Simulation summary

DFT (PBE) run on α-ThSi2-type lanthanum disilicide (I41/amd), neutral Si monovacancy, La-rich limit, 30-atom supercell (remark: doubtful: it includes the strain energy of another functional's geometry) finished: defect formation energy = -0.72 eV
PBE+D3 run on ordered Cd0.5Zn0.5Se (R3m), neutral Se monovacancy (next to 3 Cd and 1 Zn), +2% biaxial strain in the (0001) plane (cubic {111}), 28-atom supercell, referenced to the pure elements (remark: doubtful: it includes the strain energy of another functional's geometry) finished: defect formation energy = 2.27 eV
SevenNet-0 (machine-learned potential) run on ordered Ge0.5Si2.5N4 (Pm), neutral Ge interstitial, 28-site supercell, all Δμ = 0 relative to the elemental phases finished: defect formation energy = 3.21 eV
RPBE run on K4I3Cl (Pm-3m), neutral Cl vacancy, 32-atom cell, from the pure elements (remark: doubtful: it includes the strain energy of another functional's geometry) finished: defect formation energy = 5.35 eV
rev-vdW-DF2 run on PbCdBr4 (P2/m), neutral Cd-on-Pb antisite, 24-atom cell, from the pure elements finished: defect formation energy = 0.15 eV
r2SCAN+rVV10 run on Pb5Sn2S4Se3 (C2), neutral Pb interstitial, 28-atom cell, from the pure elements (remark: doubtful: it includes the strain energy of another functional's geometry) finished: defect formation energy = 2.20 eV
DFT-LDA run on GaAl2Sb3 (P3m1), neutral Sb monovacancy (next to 1 Al and 3 Ga), 24-site supercell, all Δμ = 0 relative to the elemental phases (remark: doubtful: it includes the strain energy of another functional's geometry) finished: defect formation energy = 3.24 eV
DFT (PBEsol) run on In2GaSb3 (P3m1), neutral Ga-on-In antisite defect (site 1 of 2), 24-site supercell, all Δμ = 0 relative to the elemental phases (remark: doubtful: it includes the strain energy of another functional's geometry) finished: defect formation energy = 0.05 eV
DFT (PBEsol) run on CuZn2InSe4 (I-42m), neutral In monovacancy, 32-site supercell, all Δμ = 0 relative to the elemental phases finished: defect formation energy = 3.05 eV
revPBE run on Ta2Si (I4/mcm), neutral Ta vacancy, 24-atom cell, Ta-rich (remark: doubtful: it includes the strain energy of another functional's geometry) finished: defect formation energy = 3.06 eV
r2SCAN meta-GGA run on magnesium antimonide (Mg3Sb2) (P-3m1), neutral Mg monovacancy (6-fold site), Sb-rich limit, 45-atom supercell finished: defect formation energy = 1.36 eV
DFT-LDA run on Cd2MgS3 (P3m1), neutral Mg vacancy, 24-atom cell, from the pure elements finished: defect formation energy = 5.89 eV
DFT (PBE) run on BiSbTe3, neutral Te-on-Bi antisite in a sheet, 20-atom cell, from the pure elements (remark: doubtful: it includes the strain energy of another functional's geometry) finished: defect formation energy = 1.27 eV
SCAN run on Hf3Si3P8 (C2), neutral P-on-Si antisite defect (4-fold site), 28-site supercell, all Δμ = 0 relative to the elemental phases (remark: doubtful: it includes the strain energy of another functional's geometry) finished: defect formation energy = 0.43 eV
r2SCAN meta-GGA run on Au3Ag (C2/m), neutral interstitial H, Au-rich limit, 36-atom supercell (remark: doubtful: it includes the strain energy of another functional's geometry) finished: defect formation energy = 1.02 eV
r2SCAN meta-GGA run on BaAgBi (P63/mmc), neutral interstitial H, 24-site supercell, all Δμ = 0 relative to the elemental phases finished: defect formation energy = 0.58 eV